Simulation summary

Within r2SCAN+rVV10, Sc3NiC4 (Immm, no. 71) is found to have a mean density of states in a window of roughly ±0.2 eV centred on E_F of 0.228 states/eV per atom.
The (0 1 0) surface plane of Sc6Te3SeS2 (C2/m, no. 12) (t_film = 5.8 Å) was studied in r2SCAN+SOC (remark: doubtful: it includes the strain energy of another functional's geometry), where its surface formation energy equals 0.95 J/m2.
Within HSEsol, V5IrGa2 (I4/mmm) is found to have a calculated VBM–CBM gap of 0.00 eV.
NaSr2O6I (Fm-3m) was studied in HSEsol, where its V/N equals 13.0 Å³/atom.
Ca4Mg4Si3Ge (I4mm, no. 107) was studied in SevenNet-0 (machine-learned potential), where its V/N equals 23.5 Å³/atom.
Ga2Al2Te3Se3 (P1, no. 1) was studied in r2SCAN, where its formation enthalpy equals -0.63 eV/atom.
The (1 1 0) surface plane of MnAu2Ga (Fm-3m, no. 225) (t_film = 4.5 Å) was studied in r2SCAN (remark: doubtful), where its DOS spin polarization near E_F equals -4.16 %.
Within PBEsol, Va_{Se}^0 (next to 1 V and 2 W) in a sheet of WMoVSe6 (calculated in a cell of 27 atoms) is found to have a mean density of states in a window of roughly ±0.4 eV centred on E_F of 0.402 states/eV per atom, a DOS spin polarization near E_F of -20.91 %, a total spin moment m_s of the cell of 2.928 μ_B and a largest atomic spin magnetic moment of 0.873 μ_B.
Sr substituting for Ca (15-fold site) in Ca2Ni12P7 (P-6) (1 in 4) was studied in r2SCAN+SOC, where its mean density of states in a window of roughly ±0.4 eV centred on E_F equals 0.539 states/eV per atom.
Within PBEsol, Si_{Al} (next to 6 Al, 2 Cu and 6 Ni) in CoNi3Cu2Al6 (Amm2, no. 38) (1/12 substitution) is found to have a substitution energy E_sub of 0.34 eV.
Within PBEsol, the (0 1 0) surface plane of KCNS (Pbcm, no. 57) (t_film = 13.1 Å) is found to have a calculated direct gap E_g,dir of 4.131 eV.
Within PET-OMat-S (machine-learned potential), Mo_{V}^0 in V6MoAl (Pm-3, no. 200) (pure-element reservoirs, 32-atom supercell) is found to have a ΔE_f of -0.03 eV.
Within r2SCAN, Ge3Si4C3 (Cm, no. 8) is found to have a mean density of states in a window of roughly ±0.4 eV centred on E_F of 0.118 states/eV per atom.
Within HSE06, PdAuNiSn2 (P3m1) is found to have a mean density of states in a window of roughly ±0.2 eV centred on E_F of 0.278 states/eV per atom.
Within PBEsol, the (100) surface of Fe4Pt4Ni (I4/mmm) (16.1 Å film) is found to have a mean density of states in a window of roughly ±0.2 eV centred on E_F of 1.070 states/eV per atom, a DOS spin polarization near E_F of -52.23 % and a largest atomic spin magnetic moment of 2.965 μ_B.
Within PBEsol, the (11-20) surface plane of MgCd2ZnS4 (R3m, no. 160) (t_film = 10.0 Å) is found to have an ionisation energy of 6.07 eV.
A slab model of the (100) surface of Co2PtSi2 (film thickness ~13 Å, plane indexed on the ordered lattice, Ir replacing the outermost Co atoms) was studied in OFR2, where its mean density of states in a window of roughly ±0.2 eV centred on E_F equals 0.641 states/eV per atom.
Sr5N2S2 (C2/m, no. 12) was studied in PBEsol, where its polycrystalline transverse sound velocity equals 2.546 km s⁻¹ and its elastic-constant Debye temperature T_D equals 291.6 K.
Within WC, a slab model of the (001) surface of MoSi2 (roughly 8 Å in thickness, outermost Si sites occupied by As) is found to have a mean density of states in a window of roughly ±0.2 eV centred on E_F of 0.713 states/eV per atom.
Within rVV10, v_{Nb}^0 (next to 1 C and 5 N) in TiNbCN (P4mm, no. 99) (calculated in a cell of 32 atoms) is found to have a mean density of states in a window of roughly ±0.4 eV centred on E_F of 0.366 states/eV per atom.
Na_{Mg} in MgGa4O7 (C2/c, no. 15) (1/4 substitution) was studied in r2SCAN, where its total spin moment m_s of the cell equals 1 μ_B and its largest atomic spin magnetic moment equals 0.264 μ_B.
A neutral Si vacancy (site 5 of 5) in Si5C (Cmc21) (60-atom cell) was studied in r2SCAN, where its average outward displacement of the defect's nearest neighbors equals -0.298 Å and its largest displacement of a host atom equals 0.510 Å.
The (1 0 0) surface plane of Sr2AlBiO6 (I4/m, no. 87) (t_film = 5.6 Å) was studied in r2SCAN, where its ionisation energy equals 5.28 eV.
A neutral N vacancy (next to 3 Ge) in SnGe5N8 (I-4) (28-atom cell) was studied in HSE06, where its calculated largest energy gap near the Fermi level equals 0.755 eV, its calculated energy gap between occupied and unoccupied states equals 0.587 eV, its total spin moment m_s of the cell equals 1 μ_B and its largest atomic spin magnetic moment equals 0.259 μ_B.
MoWNi8 (P2/m, no. 10) was studied in PBEsol, where its compression modulus equals 228 GPa.
Within AM05, the (11-20) surface plane of TaW2MoN4 (P-6m2, no. 187) (t_film = 7.1 Å) (remark: doubtful: it includes the strain energy of another functional's geometry) is found to have a surface formation energy of 2.96 J/m2.
Within HSE12, Cr_{In} in wurtzite InN (P63mc, no. 186) (1/24 substitution) (remark: doubtful: the moment doesn't fit the electron count, so bands are partly filled on this k-mesh) is found to have a calculated largest energy gap near the Fermi level of 1.201 eV, a calculated energy gap between occupied and unoccupied states of 0.000 eV, a total spin moment m_s of the cell of 2 μ_B and a largest atomic spin magnetic moment of 1.910 μ_B. In experiments on undoped InN (wurtzite, P63mc), the band gap is 0.7 eV (298 K, approximate).
The (11-20) surface plane of TaFeB4 (P6/mmm, no. 191) (t_film = 4.6 Å) was studied in r2SCAN+rVV10, where its magnetic moment equals 0.30 μ_B/atom.
Within PBEsol, Mg2OsRuO8 (P2, no. 3) is found to have a magnetic moment of 0.12 μ_B/atom.
The (11-20) surface plane of Ir3Ni (P-6m2, no. 187) (t_film = 6.7 Å) was studied in BLYP, where its mean density of states in a window of roughly ±0.2 eV centred on E_F equals 1.612 states/eV per atom.
Within r2SCAN, In2Ga2AlN5 (C2, no. 5) is found to have an a of 10.34 Å, a b lattice parameter of 4.685 Å, a lattice parameter c of 7.328 Å, a theoretical density of 6.087 g/cm3, a mean nearest-neighbour distance of 1.963 Å and a conventional unit cell angle β of 134.2 °.
Within r2SCAN, the (1 0 0) surface plane of Gd2CoAl4Ge2 (I4/mmm, no. 139) (t_film = 4.1 Å) is found to have a work function Φ of 3.62 eV.